Computed values

Compound	Symmetry	System	Theory	Result
orthorhombic YGe₃	Cmcm	(001) biaxial strain, ε = -2%	r²SCAN	maximum first-shell bond length around germanium 2.982 Å; strain along the (001) plane normal 1.340 %
Ge2Si	Imm2	at 8 GPa	GGA-PBEsol	maximum first-shell bond length around germanium 2.384 Å; relative volume variation -8.190 %
monoclinic Ni₂Pd₂SiGe₃	Pm	(001) biaxial strain, ε = +1.2%	GGA-PBE	maximum first-shell bond length around germanium 2.826 Å; strain along the (001) plane normal -1.329 %
Pt2GeSi	Pmma	+2% biaxial strain in the (001) plane	r²SCAN	maximum first-shell bond length around germanium 2.635 Å; strain along the (001) plane normal -1.115 %
orthorhombic ordered Si₁.₅Ge₀.₅C	Imm2	-	GGA-PBEsol	maximum first-shell bond length around germanium 2.379 Å
Ge5Si7	Cm	+0.5% biaxial strain in the (001) plane	GGA-PBEsol	maximum first-shell bond length around germanium 2.468 Å
monoclinic ordered Sn₀.₅Ge₀.₅O₂	P2/c	(001) biaxial strain, ε = +1%	GGA-PBE	maximum first-shell bond length around germanium 1.975 Å; strain along the (001) plane normal -0.778 %
monoclinic ordered RuGe₀.₅Si₀.₅	P2₁	(001) biaxial strain, ε = -2%	GGA-PBEsol	maximum first-shell bond length around germanium 3.015 Å; strain along the (001) plane normal 2.492 %
monoclinic Ge₂SiN₄	Cc	(100) biaxial strain, ε = +1.5%	GGA-PBEsol	maximum first-shell bond length around germanium 1.880 Å; strain along the (100) plane normal -1.102 %
orthorhombic ordered Sn₀.₅Ge₀.₅N	Ima2	(001) biaxial strain, ε = +0.5%	GGA-PBE	maximum first-shell bond length around germanium 1.932 Å; strain along the (001) plane normal -0.199 %
orthorhombic Ge₂NF	Aem2	P = 1.5 GPa	rev-vdW-DF2	maximum first-shell bond length around germanium 2.054 Å; relative volume variation -2.577 %
orthorhombic ordered Ge₁.₅Si₁.₅N₄	Imm2	(001) biaxial strain, ε = -2.25%	GGA-PBEsol	maximum first-shell bond length around germanium 2.022 Å; strain along the (001) plane normal 1.816 %
monoclinic ordered Ge₀.₂₅Si₀.₇₅O₂	C2	(001) biaxial strain, ε = -0.8%	GGA-PBEsol	maximum first-shell bond length around germanium 1.743 Å; strain along the (001) plane normal -0.107 %
orthorhombic TaTiSiGe	Pmmm	-	GGA-PBE	maximum first-shell bond length around germanium 3.032 Å
monoclinic ordered MoSi₀.₅Ge₁.₅	Pm	P = 15 GPa	r²SCAN	maximum first-shell bond length around germanium 2.997 Å; relative volume variation -6.878 %
monoclinic Rb₂GeS₃	C2/m	(001) biaxial strain, ε = +1.5%	GGA-PBEsol	maximum first-shell bond length around germanium 2.304 Å; strain along the (001) plane normal -0.876 %